Calculated properties

According to r²SCAN, Mg4Pd4Pt5 [I4/m] has a Vzz at the Mg nucleus of -0.56 ×10²¹ V/m², a η of the EFG at Mg of 0.32, a magnitude of the Mg quadrupole coupling constant of 2.70 MHz, a maximum magnesium nuclear quadrupole resonance (NQR) frequency of 0.795 MHz, a Vzz at the Pd nucleus of 2.99 ×10²¹ V/m² and a η of the EFG at Pd of 0.39. According to r²SCAN, Co3ZnB2 (cobalt zinc boride) [C2/m, No. 12] has a Vzz at the Zn nucleus of -3.06 ×10²¹ V/m², a η of the EFG at Zn of 0.40, a magnitude of the Zn quadrupole coupling constant of 9.03 MHz and a maximum zinc nuclear quadrupole resonance (NQR) frequency of 2.63 MHz. According to r²SCAN, the Ca-Cu-Zn compound Ca4Cu2Zn3 [C2/m, No. 12] has a Vzz at the Cu nucleus of 3.11 ×10²¹ V/m², a η of the EFG at Cu of 0.15, a magnitude of the Cu quadrupole coupling constant of 16.5 MHz and a maximum copper nuclear quadrupole resonance (NQR) frequency of 8.30 MHz. According to r2SCAN+U, ZnV4(PO4)6 [P-1] has a Vzz at the Zn nucleus of 11.2 ×10²¹ V/m², a η of the EFG at Zn of 0.20, a magnitude of the Zn quadrupole coupling constant of 33.0 MHz and a maximum zinc nuclear quadrupole resonance (NQR) frequency of 9.84 MHz. According to r2SCAN+rVV10, AgSbSe2 [C2/c, No. 15] has a Vzz at the Se nucleus of 14.7 ×10²¹ V/m² and a η of the EFG at Se of 0.38. At the r²SCAN level, the Sc-Ni compound Sc2Ni [Pnma, No. 62] shows a Vzz at the Ni nucleus of 3.68 ×10²¹ V/m², a η of the EFG at Ni of 0.24, a magnitude of the Ni quadrupole coupling constant of 14.4 MHz and a maximum nickel nuclear quadrupole resonance (NQR) frequency of 7.27 MHz. According to r2SCAN+rVV10, PdAlTe4 (palladium aluminum telluride) [C2/m, No. 12] has a Vzz at the Pd nucleus of -1.71 ×10²¹ V/m², a η of the EFG at Pd of 0.75, a magnitude of the Pd quadrupole coupling constant of 27.3 MHz, a maximum palladium nuclear quadrupole resonance (NQR) frequency of 7.51 MHz, a Vzz at the Al nucleus of 0.63 ×10²¹ V/m² and a η of the EFG at Al of 0.58. At the r2SCAN+rVV10 level, C6H6BrFeNO3S2 [P2_1/c, No. 14] shows a Vzz at the Br nucleus of 39.7 ×10²¹ V/m², a η of the EFG at Br of 0.03, a magnitude of the Br quadrupole coupling constant of 296 MHz and a maximum bromine nuclear quadrupole resonance (NQR) frequency of 148 MHz. According to r²SCAN, the Ti-Ni-Pd compound Ti2Ni3Pd3 [Pmmm, No. 47] has a Vzz at the Ti nucleus of -0.08 ×10²¹ V/m², a η of the EFG at Ti of 0.15, a magnitude of the Ti quadrupole coupling constant of 0.488 MHz and a maximum titanium nuclear quadrupole resonance (NQR) frequency of 0.104 MHz. According to r²SCAN, Y3RhGe3 (yttrium rhodium germanide) [C2/m, No. 12] has a Vzz at the Rh nucleus of 5.01 ×10²¹ V/m² and a η of the EFG at Rh of 0.50. At the r²SCAN level, Sc4Ga3Sn [Imm2] shows a Vzz at the Sn nucleus of -8.54 ×10²¹ V/m² and a η of the EFG at Sn of 0.04. According to r²SCAN, Pt3Si (platinum silicide) [I4/mcm, No. 140] has a Vzz at the Si nucleus of -3.46 ×10²¹ V/m² and a η of the EFG at Si of 0.00. At the r²SCAN level, ZnRb3B5O10 [P2_1/c, No. 14] shows a Vzz at the Zn nucleus of 2.61 ×10²¹ V/m², a η of the EFG at Zn of 1, a magnitude of the Zn quadrupole coupling constant of 7.71 MHz and a maximum zinc nuclear quadrupole resonance (NQR) frequency of 2.04 MHz. According to r²SCAN, Sc4C2SbS [P-6m2, No. 187] has a Vzz at the C nucleus of 0.36 ×10²¹ V/m², a η of the EFG at C of 0.00, a Vzz at the Sb nucleus of -35.2 ×10²¹ V/m², a η of the EFG at Sb of 0.00, a magnitude of the Sb quadrupole coupling constant of 462 MHz and a maximum antimony nuclear quadrupole resonance (NQR) frequency of 139 MHz. According to r²SCAN, the Ag-Au-Zn compound AgAu6Zn3 [P2_1/m, No. 11] has a Vzz at the Ag nucleus of -0.52 ×10²¹ V/m² and a η of the EFG at Ag of 0.73. According to r²SCAN, the Sc-Mg-Ni compound ScMgNi [Cmcm, No. 63] has a Vzz at the Sc nucleus of 1.91 ×10²¹ V/m², a η of the EFG at Sc of 0.62, a magnitude of the Sc quadrupole coupling constant of 10.1 MHz, a maximum scandium nuclear quadrupole resonance (NQR) frequency of 2.08 MHz, a Vzz at the Mg nucleus of -1.26 ×10²¹ V/m² and a η of the EFG at Mg of 0.19.